First-principles data

formula & space group & system & method & calculated bandgap energy [eV] \\
\hline
NbCrN & P4/nmm & +0.8% biaxial strain in the (100) plane & PBEsol+DMFT & 0.00 \\